{"formula": "trigonal BaVRuO₆", "sg": "P312, No. 149", "xc": "DFT (PBEsol)", "remark": "not the ground state", "shear modulus (Hill average) [GPa]": 36.14, "Young's modulus (Hill average) [GPa]": 96.75, "elastic constant C11 [GPa]": 198.9, "elastic constant C12 [GPa]": 107.4, "elastic constant C13 [GPa]": 61.10, "elastic constant C33 [GPa]": 108.4}